Crystal; Case; Functional; Remark; Result
otherwise Cl-covered Ge(001)-2×1; reaction SiH3Cl(g) → SiH2Cl* + H* (dissociative adsorption) at the two atoms of one dimer (bare Ge and bare Ge), 2.56 nm² cell; HSE06-D3(BJ)//r2SCAN+rVV10 with a ωB97M-V cluster correction; not checked against measurements; "ΔE_ads before reaction (negative if bound) -0.63 eV; reaction energy ΔE, separated reactants → product -1.84 eV"
α-cristobalite SiO2(101) surface with a single-silanol density of 4.9 nm⁻²; "reaction O-Cu(acac)* + H2 → O-CuH* + Hacac (co-reactant's ligand exchange; following O-H* + Cu(acac)2 → O-Cu(acac)* + Hacac; the grafted Cu is bonded to one O of the surface), 1.63 nm² supercell"; r2SCAN+rVV10; not checked against measurements; "ΔE_ads before reaction (negative if bound) -0.09 eV; reaction energy ΔE, separated reactants → separated products 1.58 eV; energy change from separated reactants to products still adsorbed on the surface 0.50 eV; energy cost of desorbing the gaseous product from the surface 1.08 eV"
hydroxylated α-Al2O3 (0001) with a bridging OH density of 15.3 nm⁻²; "reaction O-AlMeCl* + H2O2 → O-AlCl(OMe)* + H2O (oxidant's insertion; following O-H* + AlMe2Cl → O-AlMeCl* + CH4; the grafted Al is bonded to one O and two OH of the surface), cell area 1.37 nm²"; rev-vdW-DF2//r2SCAN+rVV10; not checked against measurements; "pre-reaction adsorption energy (negative = energetically favorable) -0.78 eV; overall reaction energy ΔE (isolated reactants → isolated products) -4.05 eV; relative energy of the adsorbed product state before desorption (separated reactants = 0) -4.63 eV; ΔE for desorption of the volatile product 0.58 eV"
hydroxylated (0001) surface of wurtzite-type ZnO, bearing 5.6 bridging OH groups per square nanometre; reaction OH* + H2O2 → OOH* + H2O (surface group's replacement), 1.08 nm² supercell; r2SCAN+rVV10; "not checked against measurements; the polar slab has an unscreened field"; ΔE_ads before reaction (negative if bound) -1.61 eV